## Pd3NiSe6 in R3, Br substituting for Se (site 1 of 2), 1 in 24
r²SCAN results
substitution energy E_sub: 0.0 eV

## cubic TiCu2Al in No. 225, indium on the aluminum site, 1/8 substitution
GGA-PBEsol results
substitution energy E_sub: 0.7 eV

## Ti5As2S in Pbam, P substituting for S, 1 in 4
r²SCAN results
substitution energy E_sub: 0.3 eV

## monoclinic Mo3Al8 in No. 12, vanadium on the molybdenum site (11-fold site), 1/9 substitution
mBEEF results
remark: doubtful: it includes the strain energy of another functional's geometry
substitution energy E_sub: 0.6 eV

## monoclinic Ba2Pt8As in No. 8, lanthanum on the barium site, 1/6 substitution
GGA-PBEsol results
substitution energy E_sub: -1.5 eV

## orthorhombic CdZnO2 in No. 65, antimony on the cadmium site, 1/8 substitution
GAM results
remark: doubtful: it includes the strain energy of another functional's geometry
substitution energy E_sub: 0.5 eV

## Hf4InN3 in P63/mmc, O substituting for N (site 2 of 2), 1 in 18
HSE results
substitution energy E_sub: -0.4 eV

## trigonal Sn5Te7 in No. 164, bromine on the tellurium site (site 1 of 4), 1/21 substitution
rVV10 results
substitution energy E_sub: -1.3 eV